Computed values

formula  space group  case  method  remark  result
Al4PAsBiSb  Pm  -  r2SCAN  -  P–neighbour distance averaged over the 4 closest atoms 2.470 Å
AgPt2B  R3m  -  r2SCAN  -  near-Fermi-level density of states (DOS, window half-width ≈ 0.2 eV) 0.222 states/eV per atom; ⟨vF⟩ 7.380 10⁵ m/s
Cd2Au4Ca  I4/mmm  Pt incorporated on the Au sublattice, 1 of 16 replaced  PBEsol  -  substitution energy -0.01 eV
(11-20)-oriented GaZr2N surface  R3m  9.7 Å thick  LDA  doubtful: it includes the strain energy of another functional's geometry  E_surf 2.02 J m⁻²
Zr3GeO8  I-42m  neutral interstitial Li atom, 24-atom cell, μi = μi(pure element)  HSE06  doubtful: it includes the strain energy of another functional's geometry  formation energy 1.86 eV
MoReS3Te  Pmn21  sheet, 1 layer  r2SCAN+D3(BJ)  doubtful: the differences between the cells may be largely numerical noise or rounding  near-Fermi-level density of states (DOS, window half-width ≈ 0.2 eV) 0.624 states/eV per atom
BaBiBO4 (barium bismuth oxyborate)  C2/m  -  PBEsol  -  minimum optical phonon frequency ω_min at the Γ point (imaginary modes negative) 45.58 cm-1
HfMoO4  I41/amd  -  N12  -  total magnetic moment per atom 0.33 μB per atom
CaPdGe  P21/c  -  LDA  -  near-Fermi-level density of states (DOS, window half-width ≈ 0.4 eV) 0.399 states/eV per atom
Sc4CoCu3  P4/mmm  (110) surface, 6.7 Å film  r2SCAN  doubtful  E_surf 1.53 J m⁻²
(1 1 0)-oriented CrMo2W surface  F-43m  8.7 Å thick  PBEsol  doubtful  vacuum work function 4.80 eV
BaNpP2O8  C2/c  -  PBEsol  -  largest local spin magnetic moment μ_spin 2.640 Bohr magnetons
(1 0 1)-oriented Ti4GeSi surface  P4/mcc  7.7 Å thick  N12  -  vacuum work function 3.36 eV
PtPd3Cu3  R-3  (0001) surface, 8.7 Å film  PBEsol  -  E_surf 1.72 J m⁻²
SnAu2Ba2  Immm  -  SevenNet-l3i5 (machine-learned potential)  -  V/N 32.2 Å³/atom
NiAs-type cobalt monoantimonide  -  -  HSE06  -  theoretical band gap Eg 0.00 eV
Zr3SiO8  I-42m  neutral Zr vacancy (4-fold site), 24-atom cell, μi = μi(pure element)  HSE06  doubtful: it includes the strain energy of another functional's geometry  formation energy 16.92 eV
Zn8Zr3Hf  P3m1  neutral Zr vacancy (next to 1 Hf, 12 Zn and 3 Zr), 36-atom cell, μi = μi(pure element)  PBEsol  -  formation energy 1.88 eV
(0 0 1)-oriented Cd3O2Cl2 surface  P21/c  11.9 Å thick  PBEsol  -  E_surf 0.60 J m⁻²
Sn3S4Se2  C2/m  -  SevenNet-l3i5+D3(BJ) (machine-learned potential)  -  V/N 23.8 Å³/atom
(1 1 0)-oriented Zn2AgY3 surface  P4/mmm  5.0 Å thick  HSE06  doubtful: it includes the strain energy of another functional's geometry  E_surf 1.16 J m⁻²
Sc6Rh5Ge  Immm  (001) surface, 20.5 Å film  HSE03  -  vacuum work function 3.75 eV
BaSrGe2  Pmc21  (010) surface, 6.3 Å film  r2SCAN  -  theoretical band gap Eg 0.00 eV
Fe4As4Te3Se  P1  -  PBEsol  -  formation energy referenced to the P21/c phases of FeAsTe and FeAsSe 16.04 meV/atom
FeGe2 (iron digermanide)  I4/mcm  Pd incorporated on the Ge sublattice, 1 of 16 replaced  MS1  doubtful: it includes the strain energy of another functional's geometry  substitution energy 0.14 eV
(1 0 0)-oriented TaNa2RbSe4 surface  I-42m  7.5 Å thick  HSE06  -  electron affinity (EA) 3.19 eV
PtNi4Cu4  I4/mmm  (100) surface, 7.6 Å film  HSE06  doubtful  vacuum work function 4.19 eV
PdBaAs  -  (11-20)-oriented film, ~9 Å thick, outermost Pd replaced by Ni  HSE06  -  near-Fermi-level density of states (DOS, window half-width ≈ 0.2 eV) 0.602 states/eV per atom
CaZn  Cmcm  neutral Ca vacancy, 24-atom cell  r2SCAN  -  near-Fermi-level density of states (DOS, window half-width ≈ 0.4 eV) 0.717 states/eV per atom
Sr2CaGa2Ge2  Immm  neutral Ca-on-Sr antisite, 35-atom cell, from the pure elements  HSE06  doubtful: it includes the strain energy of another functional's geometry  formation energy -0.04 eV
Zr3Ta2WC6  P1  neutral Zr vacancy (site 2 of 3), 36-atom cell  WC  -  near-Fermi-level density of states (DOS, window half-width ≈ 0.4 eV) 0.269 states/eV per atom
(1 1 0)-oriented PtSnGe surface  F-43m  4.4 Å thick  PBEsol  -  E_surf 0.84 J m⁻²